DFT results

baddeleyite-type titanium(IV) oxide (P21/c), Mn incorporated on the Ti sublattice, 1/8 substitution
functional: PBEsol+DMFT
largest lasting moment of a d shell in the paramagnet: 2.957 μB
largest instantaneous moment of a d shell: 3.162 μB

PtSTe (Cm)
functional: r2SCAN+SOC
density of states within about 0.4 eV of the Fermi level: 0.252 states/eV per atom

PbSnSSe(010) surface (P21/m), 6.3 Å thick film
functional: LDA
electron affinity: 4.1 eV

Mg2AgAlSe4 (magnesium silver aluminum selenide) (I-42m), (100) surface plane, 5.9 Å thick film
functional: PBEsol
surface energy: 0.7 J/m2

Ti-Ni compound Ti3Ni4 (R-3), Fe incorporated on the Ni sublattice (8-fold site), 1/16 substitution
functional: r2SCAN
lattice constant a: 11.12 Å
lattice constant c: 5.016 Å
mean distance from the doped site to its 8 nearest neighbours: 2.484 Å
change in volume per atom: -0.394 %

V-W-Sn compound VWSn (I4/mmm), (110) surface plane, 6.7 Å thick film
functional: HISS
computed band gap: 0.0 eV

Ti-V compound Ti2V11 (R-3m), neutral vanadium vacancy (16-fold site), 52-atom supercell
functional: r2SCAN+rVV10
density of states within about 0.4 eV of the Fermi level: 1.274 states/eV per atom

ScGa3Al2N6 (scandium gallium aluminum nitride) (P2)
functional: PBEsol
remark: doubtful: it relaxed to a cell whose proportions differ from the given one's by over 8%
onset of strong absorption (10 per μm): 3.778 eV
reflectance at 589 nm: 19.22 %
refractive index at 589 nm: 2.562
extinction coefficient at 589 nm: 0.000
refractive index at 193 nm: 2.348
extinction coefficient at 193 nm: 1.875

Ca-Ni-Zn compound CaNi2Zn3 (P6/mmm)
functional: HSE06
remark: doubtful
density of states within about 0.4 eV of the Fermi level: 0.357 states/eV per atom

Ge3Te4 (R-3m), free-standing 2D crystal, thickness 1 layer
functional: LDA
remark: doubtful
density of states within about 0.2 eV of the Fermi level: 0.613 states/eV per atom

Ru-Pt compound Ru2Pt3 (R-3m), Ag incorporated on the Pt sublattice (next to 12 Pt), 1/21 substitution
functional: PET-OMAD-S (machine-learned potential)
substitution energy: 0.3 eV

Zr2Pt4S6AsSe5 (P3m1), mid pair
functional: r2SCAN+D3(BJ)
remark: doubtful: the result may have an error that comes from the set-up or the analysis
interaction energy of the pair (negative for attraction): -0.087 eV

YScIn2N4 (P21/m), (010) surface, 6.6 Å film
functional: SevenNet-l3i5 (machine-learned potential)
surface energy: 1.6 J/m2

Pt-Ni compound Pt7Ni2 (P-31m), Fe incorporated on the Ni sublattice, 1/6 substitution
functional: r2SCAN
lattice constant a: 4.765 Å
lattice constant c: 6.679 Å
mean distance from the doped site to its 12 nearest neighbours: 2.704 Å
change in volume per atom: 0.209 %

Cd4ZnSTe4(11-20) surface (R3m), 6.6 Å thick film
functional: PBEsol
ionization energy: 5.4 eV

BaY2Ag3 (P4/mmm), (110) surface, 10.5 Å film
functional: r2SCAN
density of states within about 0.2 eV of the Fermi level: 0.820 states/eV per atom

inverse Heusler Fe2CoGe, Al incorporated on the Ge sublattice, 1/8 substitution
functional: PBEsol+DMFT
largest lasting moment of a d shell in the paramagnet: 2.499 μB
largest instantaneous moment of a d shell: 2.715 μB

KCaBrI2 (P21/m), (010) surface, 4.6 Å film
functional: HSE03
ionization energy: 7.1 eV

K2MgSnTe4 (potassium magnesium tin telluride) (I-42m)
functional: SOGGA
mean electron effective mass: 0.30 m_e

Hf-Co-Zn compound HfCo6Zn5 (Cmmm), (010) surface plane, 18.2 Å thick film
functional: BEEF-vdW
remark: doubtful: it includes the strain energy of another functional's geometry
surface energy: 1.8 J/m2

Hf2Zr3N4 (hafnium zirconium nitride) (P-3m1), (10-11) surface plane, 5.4 Å thick film
functional: LDA
work function: 3.2 eV

Ni3Sn-type La3Al (P63/mmc)
functional: r2SCAN
density of states within about 0.2 eV of the Fermi level: 1.079 states/eV per atom

Ag-Al compound Ag6Al (R-3)
functional: EAM (force field)
bulk modulus: 99 GPa

Fe-Pt-Ga compound FePt3Ga (C2/c), (100) surface plane, 8.7 Å thick film
functional: PBEsol
density of states within about 0.2 eV of the Fermi level: 0.660 states/eV per atom
spin polarisation near the Fermi level: -24.84 %
largest spin moment on one atom: 3.195 μB

SrRh6Sb3As (P-6m2)
functional: r2SCAN
density of states within about 0.4 eV of the Fermi level: 0.450 states/eV per atom

PtS (P42/mmc), Si substituting for S, 1 in 16
functional: r2SCAN
computed widest gap near the Fermi level: 0.352 eV
computed gap between filled and empty levels: 0.019 eV
expt.: PtS (tetragonal, B17, P42/mmc): band gap = 0.64 eV (polycrystal, thermal gap, p-type)

SrCuSn2, (001) film, about 9 Å thick
functional: HSE06
computed band gap: 0.0 eV

Hf2Nb2CN2(010) surface (Imm2), 6.7 Å thick film
functional: r2SCAN
density of states within about 0.2 eV of the Fermi level: 0.441 states/eV per atom

BiSb3Ge2O10 (P1)
functional: MACE-MPA-0+D3(BJ) (machine-learned potential)
transverse speed of sound in a polycrystal: 2.123 km/s
elastic Debye temperature: 286.5 K

Ta-Mo compound Ta4Mo (R-3m), (10-11) surface plane, 11.5 Å thick film
functional: LDA
work function: 3.9 eV

CrMn2Si (chromium manganese silicide) (P4/mmm), (110) surface plane, 7.9 Å thick film
functional: PBEsol
remark: doubtful
net magnetic moment: 0.2 μB/atom

delafossite YCuO2 (R-3m), S incorporated on the O sublattice, 1/26 substitution
functional: r2SCAN
substitution energy: 2.9 eV